half-Heusler BiRhZr; r2SCAN+rVV10; me*: 1.29 m₀
MnLiN (P4/nmm, No. 129); r²SCAN; me*: 0.76 m₀
PtHgSeS (Cm, No. 8); r²SCAN; me*: 0.40 m₀
Cu2TlKO2 (Imm2, No. 44); r²SCAN; me*: 0.60 m₀
Sc2Cr2Se3S3 (R3); r2SCAN+rVV10; me*: 1.05 m₀
TeO2 (P21/c, No. 14); r²SCAN; me*: 0.73 m₀
Bi2Ba4O (I4mm, No. 107); r2SCAN+rVV10; me*: 0.24 m₀
Ba3H4S5 (P-3m1); r²SCAN; me*: 0.90 m₀
Ga2Ca2O5 (Ima2, No. 46); r²SCAN; me*: 0.34 m₀
Sr5Sb2O2 (Pbam, No. 55); r2SCAN+rVV10; me*: 0.42 m₀
CdMgSrP2 (P3m1, No. 156); HSE06 with spin-orbit coupling where it matters; me*: 0.38 m₀
GaPbCl3 (R3c, No. 161); r²SCAN; me*: 0.91 m₀
KSbI4 (C2/m, No. 12); r²SCAN; me*: 0.71 m₀
YSeBr (Pmmn, No. 59); r2SCAN+rVV10; me*: 1.02 m₀
In3SeS2 (Cm, No. 8); r2SCAN+rVV10; me*: 0.16 m₀
CaTl2O2 (P-3m1, No. 164); r²SCAN; me*: 0.82 m₀